crystal	space group	functional	DOS near EF (about ±0.4 eV) [states/eV per atom]
Sc₆SiSe₃S₂	C2/m	LDA	0.476